hybrid DFT (HSE06) run on monoclinic HfO2 [P21/c], Ba on Hf's site next to F on O's site (remark: the host may rearrange around Ba_Hf–F_O(+2); a lower state of Ba_Hf–F_O(+2) may be missing) finished: net spin magnetic moment m_s at defect charge +2 = 1 μB
hybrid DFT (HSE06) run on monoclinic zirconium oxide, F interstitial (F_i) (remark: F_i can rearrange into a lower defect) finished: net spin magnetic moment m_s at defect charge -1 = 0 μB
hybrid DFT (HSE06) run on hexagonal gallium(III) nitride, Mg–Fe defect pair (MgGa–FeGa) finished: net spin magnetic moment m_s at defect charge 0 = 4 μB, net spin magnetic moment m_s at defect charge -1 = 5 μB
hybrid DFT (HSE06) run on low quartz (silicon dioxide), vacancy–C defect pair (VO–CSi) (remark: some electrons of C_Si–v_O(-3) may be the host's own; C_Si–v_O(-3) may not be converged) finished: net spin magnetic moment m_s at defect charge -3 = 1 μB
hybrid DFT (HSE06) run on cubic diamond (carbon), Sn–Al defect pair (SnC–AlC) finished: net spin magnetic moment m_s at defect charge +1 = 0 μB, net spin magnetic moment m_s at defect charge 0 = 1 μB, net spin magnetic moment m_s at defect charge -1 = 0 μB
hybrid DFT (HSE06) run on 4H-silicon carbide, F–N defect pair (F_i–N_C) finished: net spin magnetic moment m_s at defect charge +2 = 0 μB, net spin magnetic moment m_s at defect charge 0 = 0 μB
hybrid DFT (HSE06) run on diamond cubic Si [Fd-3m], Al on Si's site next to Sn on Si's site finished: net spin magnetic moment m_s at defect charge -1 = 0 μB
hybrid DFT (HSE06) run on alpha-aluminium oxide [R-3c], Si–C defect pair (SiAl–CO) (remark: C_O–Si_Al(+5) has rearranged away from the named sites; C_O–Si_Al(+5) may not be converged; the host may rearrange around C_O–Si_Al(+5)) finished: net spin magnetic moment m_s at defect charge +5 = 0 μB
hybrid DFT (HSE06) run on ordered Hf0.5Zr0.5O2 [Pc], Ta–Sr defect pair (TaHf–SrHf), ordered alloy (remark: some electrons of Sr_Hf–Ta_Hf(-5) may be the host's own; Sr_Hf–Ta_Hf(-5) may not be converged) finished: net spin magnetic moment m_s at defect charge -5 = 0 μB
hybrid DFT (HSE06) run on zinc blende cadmium telluride, vacancy–As defect pair (VCd–AsTe) (remark: As_Te–v_Cd(+2) can rearrange into a lower defect; As_Te–v_Cd can rearrange into a lower defect) finished: net spin magnetic moment m_s at defect charge +2 = 1 μB
hybrid DFT (HSE06) run on rhombohedral lanthanum aluminum oxide [R-3c], vacancy–Mg defect pair (VLa–MgAl) finished: net spin magnetic moment m_s at defect charge -3 = 1 μB, net spin magnetic moment m_s at defect charge -4 = 0 μB
hybrid DFT (HSE06) run on beta-gallia [C2/m], substitutional Cl on the O site (ClO) finished: net spin magnetic moment m_s at defect charge +1 = 0 μB